Simulation summary

Au2Ag3 (space group C2/m), neutral B interstitial, 30-atom cell
functional: DFT-r2SCAN
maximum host-atom displacement: 0.205 Å

Hf6TiN7 (space group R-3), neutral hydrogen interstitial, 28-atom host supercell
functional: DFT-r2SCAN
maximum host-atom displacement: 0.159 Å

Ba3Ga2 (space group P4/mbm), neutral hydrogen interstitial, 40-atom host supercell
functional: DFT-r2SCAN
maximum host-atom displacement: 0.160 Å

CuAsSe2 (space group Pnma), neutral selenium self-interstitial, 32-atom host supercell
functional: rVV10
maximum host-atom displacement: 1.448 Å

In3Ga2P4Sb (space group P1), neutral gallium self-interstitial, 40-atom host supercell
functional: DFT-r2SCAN
maximum host-atom displacement: 0.188 Å

SrCuO6I (space group P312), neutral hydrogen interstitial, 27-atom host supercell
functional: DFT-HSE06
maximum host-atom displacement: 0.414 Å

PdCu2 (space group I4/mmm), neutral H interstitial, 27-atom cell
functional: DFT-r2SCAN
maximum host-atom displacement: 0.179 Å

ordered Mg0.5Cd0.5S (space group P3m1), neutral magnesium self-interstitial, 32-atom host supercell
functional: DFT-HSE06
maximum host-atom displacement: 1.814 Å

Ti4Co7Ge6 (space group Im-3m), neutral hydrogen interstitial, 34-atom host supercell
functional: DFT-r2SCAN
maximum host-atom displacement: 0.057 Å

Hf3Zr3TiN8 (space group R-3m), neutral carbon interstitial, 60-atom host supercell
functional: DFT-r2SCAN
maximum host-atom displacement: 1.055 Å

V3P (space group Pm-3n), neutral O interstitial, 32-atom cell
functional: DFT-r2SCAN
maximum host-atom displacement: 0.524 Å

MgAg6Al (space group P-6m2), neutral nitrogen interstitial, 24-atom host supercell
functional: DFT-r2SCAN
maximum host-atom displacement: 0.256 Å